DFT results

Q: What does r2SCAN+rVV10 give for a surface N atom (bonded to 2 H and Al; accepting 3 H bonds from N, donating 2 H bonds to N; level with the surface's top heavy atom; one of 9 alike) of AlN(0001), with NH2 on three in four of the top Al atoms and NH3 on the rest (remark: the slab has an unscreened polarization field)?
A: The d_N-H is 1.01 angstrom, the d_N-Al is 1.85 angstrom, the shortest d(H···A) of the accepted N–H···A hydrogen bonds is 1.99 angstrom and the shortest donated H···N hydrogen-bond length is 2.28 angstrom.

Q: What does r2SCAN+rVV10 give for a surface N atom (bonded to 2 H and Si; level with the surface's top heavy atom; one of 4 alike) of Si(100)-2×1 surface saturated with H–Si–Si–NH2 dimers, all oriented the same way within a row?
A: The d_N-H is 1.01 angstrom and the d_N-Si is 1.74 angstrom.

Q: What does r2SCAN+rVV10 give for a surface N atom (bonded to H and Si, and to W of the adsorbate; accepting an H bond from N, donating an H bond to N; level with the adsorbate-free surface's top heavy atom) beside the adsorbed product of the step N-H* + W(NtBu)2(NMe2)2 → N-W(NtBu)2(NMe2)* + HNMe2 on β-Si3N4(0001) (6.0 NH2/nm², 6.0 NH/nm²) (adsorbed at a surface density of 0.67 × 10¹⁴ per cm²) (remark: the product may have lower forms)?
A: The d_N-H is 1.03 angstrom, the d_N-Si is 1.73 angstrom, the nitrogen–tungsten bond distance to the adsorbate is 1.97 angstrom, the H···A hydrogen-bond length (accepted from N) is 2.40 angstrom and the H-to-acceptor separation in the H bond donated to nitrogen is 1.97 angstrom.

Task: estimate the r2SCAN+rVV10 result for an N atom (in C12H31MoN4; bonded to H, 2 C and Mo) of reacted Mo(NtBu)2(NMe2)2 (turned into C12H31MoN4 (with H from the slab, on O)) on am-SiO2 with a surface OH concentration of 4.1 per nm² (adsorbed at a surface density of 0.34 × 10¹⁴ per cm²) (remark: one small patch, and a learned potential made the glass; the surface is metastable, as it has a lower form; other products may be lower).
Answer: d_N-H 1.02 angstrom, length of the shortest nitrogen–carbon bond 1.47 angstrom, largest bonded N–C distance 1.48 angstrom, d_N-Mo 2.35 angstrom and z coordinate relative to the highest non-hydrogen atom of the slab without adsorbate -0.4 angstrom